Simulation summary

Within r2SCAN+U, the (10-2) surface of Cu2CoB2O6 in P21/c (ending in O over O and Cu2CoBO2) is found to have an on-site magnetic moment μ of the outermost Cu atoms of 0.65 μB and an on-site magnetic moment μ of the outermost Co atoms of 2.56 μB.